| Compound | Space group | Theory | Result |
|---|---|---|---|
| monoclinic Cs4Sb2Se5 | Cm, monoclinic | r²SCAN+rVV10 | average atomic basin volume of cesium from Bader analysis 39.5 Å³; average atomic basin volume of antimony from Bader analysis 35.7 Å³; average atomic basin volume of selenium from Bader analysis 43.1 Å³ |
| rhombohedral AlSn4Sb5 | R3m, rhombohedral | r²SCAN+rVV10 | average atomic basin volume of aluminum from Bader analysis 10.3 Å³; average atomic basin volume of tin from Bader analysis 35.6 Å³; average atomic basin volume of antimony from Bader analysis 43.1 Å³ |
| orthorhombic Rh2GeAs | Pmn21, orthorhombic | r²SCAN | average atomic basin volume of rhodium from Bader analysis 15.9 Å³; average atomic basin volume of germanium from Bader analysis 13.9 Å³; average atomic basin volume of arsenic from Bader analysis 15.6 Å³ |
| orthorhombic YTi2 | Cmcm, orthorhombic | r²SCAN | average atomic basin volume of yttrium from Bader analysis 19.6 Å³; average atomic basin volume of titanium from Bader analysis 24.0 Å³ |
| monoclinic CuSc6Se3S2 | C2/m, monoclinic | r²SCAN | average atomic basin volume of copper from Bader analysis 26.7 Å³; average atomic basin volume of scandium from Bader analysis 11.3 Å³; average atomic basin volume of selenium from Bader analysis 28.8 Å³; average atomic basin volume of sulfur from Bader analysis 25.5 Å³ |
| monoclinic C13H22O | P21, monoclinic | r²SCAN+rVV10 | average atomic basin volume of carbon from Bader analysis 8.1 Å³; average atomic basin volume of hydrogen from Bader analysis 6.9 Å³; average atomic basin volume of oxygen from Bader analysis 16.8 Å³ |
| tetragonal Ti5Rh4Ir | P4/mmm, tetragonal | r²SCAN | average atomic basin volume of titanium from Bader analysis 9.5 Å³; average atomic basin volume of rhodium from Bader analysis 19.8 Å³; average atomic basin volume of iridium from Bader analysis 21.0 Å³ |
| monoclinic C16H12Cl2O3 | Cc, monoclinic | r²SCAN+rVV10 | average atomic basin volume of carbon from Bader analysis 9.5 Å³; average atomic basin volume of hydrogen from Bader analysis 5.5 Å³; average atomic basin volume of oxygen from Bader analysis 16.2 Å³; average atomic basin volume of chlorine from Bader analysis 33.1 Å³ |
| tetragonal Pd8Te | I4/mmm, tetragonal | r²SCAN | average atomic basin volume of palladium from Bader analysis 15.3 Å³; average atomic basin volume of tellurium from Bader analysis 17.9 Å³ |
| cubic Ni2TiGe | Fm-3m, cubic | r²SCAN | average atomic basin volume of nickel from Bader analysis 12.6 Å³; average atomic basin volume of titanium from Bader analysis 9.3 Å³; average atomic basin volume of germanium from Bader analysis 15.1 Å³ |
| monoclinic BaTi3(BO3)4 | C2, monoclinic | r²SCAN+U | average atomic basin volume of barium from Bader analysis 21.3 Å³; average atomic basin volume of titanium from Bader analysis 7.9 Å³; average atomic basin volume of boron from Bader analysis 1.5 Å³; average atomic basin volume of oxygen from Bader analysis 13.8 Å³ |
| monoclinic Ba3AuZn | P21/m, monoclinic | r²SCAN | average atomic basin volume of barium from Bader analysis 41.4 Å³; average atomic basin volume of gold from Bader analysis 51.1 Å³; average atomic basin volume of zinc from Bader analysis 36.2 Å³ |
| CeYbSi2O7 | C2 | r²SCAN+U | average atomic basin volume of cerium from Bader analysis 17.9 Å³; average atomic basin volume of ytterbium from Bader analysis 13.3 Å³; average atomic basin volume of silicon from Bader analysis 2.8 Å³; average atomic basin volume of oxygen from Bader analysis 15.8 Å³ |
| trigonal LiGaHfCl6 | P-31c, trigonal | r²SCAN+rVV10 | average atomic basin volume of lithium from Bader analysis 3.6 Å³; average atomic basin volume of gallium from Bader analysis 23.1 Å³; average atomic basin volume of hafnium from Bader analysis 11.5 Å³; average atomic basin volume of chlorine from Bader analysis 31.5 Å³ |
| CrPd15Sn4 | P4/mmm | r²SCAN | average atomic basin volume of chromium from Bader analysis 11.0 Å³; average atomic basin volume of palladium from Bader analysis 16.2 Å³; average atomic basin volume of tin from Bader analysis 15.4 Å³ |
| monoclinic Ti(HPO4)2·H2O | P21/c, monoclinic | r²SCAN+rVV10 | average atomic basin volume of titanium from Bader analysis 6.7 Å³; average atomic basin volume of hydrogen from Bader analysis 1.7 Å³; average atomic basin volume of phosphorus from Bader analysis 2.8 Å³; average atomic basin volume of oxygen from Bader analysis 15.3 Å³ |
| monoclinic CsNaPaS3 | P21/m, monoclinic | r²SCAN+rVV10 | average atomic basin volume of cesium from Bader analysis 37.5 Å³; average atomic basin volume of sodium from Bader analysis 10.2 Å³; average atomic basin volume of protactinium from Bader analysis 20.9 Å³; average atomic basin volume of sulfur from Bader analysis 35.9 Å³ |
| Ca3P2S8 | P-3m1 | r²SCAN | average atomic basin volume of calcium from Bader analysis 14.9 Å³; average atomic basin volume of phosphorus from Bader analysis 8.8 Å³; average atomic basin volume of sulfur from Bader analysis 28.5 Å³ |
| orthorhombic Sc2W3Si4 | Pnma, orthorhombic | r²SCAN | average atomic basin volume of scandium from Bader analysis 10.5 Å³; average atomic basin volume of tungsten from Bader analysis 17.2 Å³; average atomic basin volume of silicon from Bader analysis 16.7 Å³ |
| monoclinic Ru2Sb3As | Pm, monoclinic | r²SCAN | average atomic basin volume of ruthenium from Bader analysis 17.7 Å³; average atomic basin volume of antimony from Bader analysis 22.3 Å³; average atomic basin volume of arsenic from Bader analysis 19.7 Å³ |
| tetragonal potassium tetraoxorhenate(VII) | I41/a, tetragonal | r²SCAN | average atomic basin volume of potassium from Bader analysis 19.5 Å³; average atomic basin volume of rhenium from Bader analysis 11.1 Å³; average atomic basin volume of oxygen from Bader analysis 17.7 Å³ |
| cubic LiLaNiSn | F-43m, cubic | r²SCAN | average atomic basin volume of lithium from Bader analysis 3.6 Å³; average atomic basin volume of lanthanum from Bader analysis 22.8 Å³; average atomic basin volume of nickel from Bader analysis 19.5 Å³; average atomic basin volume of tin from Bader analysis 32.0 Å³ |
| monoclinic Ba2GeSi | P21/m, monoclinic | r²SCAN | average atomic basin volume of barium from Bader analysis 31.1 Å³; average atomic basin volume of germanium from Bader analysis 34.0 Å³; average atomic basin volume of silicon from Bader analysis 33.2 Å³ |
| Sc4SiTe3 | I4/mmm | r²SCAN | average atomic basin volume of scandium from Bader analysis 12.3 Å³; average atomic basin volume of silicon from Bader analysis 33.9 Å³; average atomic basin volume of tellurium from Bader analysis 37.3 Å³ |
| rhombohedral Sr4Pt2Ag | R-3m, rhombohedral | r²SCAN | average atomic basin volume of strontium from Bader analysis 21.3 Å³; average atomic basin volume of platinum from Bader analysis 44.7 Å³; average atomic basin volume of silver from Bader analysis 29.9 Å³ |
| ScMgCd2 | Fm-3m | r²SCAN | average atomic basin volume of scandium from Bader analysis 13.2 Å³; average atomic basin volume of magnesium from Bader analysis 6.8 Å³; average atomic basin volume of cadmium from Bader analysis 31.8 Å³ |
| hexagonal EuRh6Si4 | P-6m2, hexagonal | r²SCAN | average atomic basin volume of europium from Bader analysis 16.8 Å³; average atomic basin volume of rhodium from Bader analysis 16.5 Å³; average atomic basin volume of silicon from Bader analysis 11.0 Å³ |
| tetragonal Y4ScRu5 | P4/mmm, tetragonal | r²SCAN | average atomic basin volume of yttrium from Bader analysis 14.2 Å³; average atomic basin volume of scandium from Bader analysis 10.5 Å³; average atomic basin volume of ruthenium from Bader analysis 24.3 Å³ |
| RhIr3 | Pm-3m | r²SCAN | average atomic basin volume of rhodium from Bader analysis 12.7 Å³; average atomic basin volume of iridium from Bader analysis 14.5 Å³ |
| tetragonal zirconium diarsenide | P4/nmm, tetragonal | r²SCAN | average atomic basin volume of zirconium from Bader analysis 13.7 Å³; average atomic basin volume of arsenic from Bader analysis 22.0 Å³ |
| IrNb4Se10 | P-1 | r²SCAN+rVV10 | average atomic basin volume of iridium from Bader analysis 17.1 Å³; average atomic basin volume of niobium from Bader analysis 13.5 Å³; average atomic basin volume of selenium from Bader analysis 26.8 Å³ |
| Nb3V4Sn2 | P-3m1 | r²SCAN | average atomic basin volume of niobium from Bader analysis 18.2 Å³; average atomic basin volume of vanadium from Bader analysis 13.2 Å³; average atomic basin volume of tin from Bader analysis 22.3 Å³ |